Computed values

compound & case & functional & remark & average interatomic distance in the bonds that stretch [angstrom] \\
\hline
amorphous SiO2 with 4.1 OH per nm² & band of the Mo-O stretch of O bonded to Mo (one mode per cell) at the reacting site after the step O-H* + O-MoOCl3* → (O)2MoOCl2* + HCl (earlier: MoOCl4 binds at O-H and loses Cl as HCl), 1.5 nm² cell & PBEsol & one small patch, and a learned potential made the glass; another conformer than in r2SCAN+rVV10; the product may have lower forms & 1.663 \\